1. BeZnCd₄Se₆ (beryllium zinc cadmium selenide) (Cm): HSE06 volume 26 Å3/atom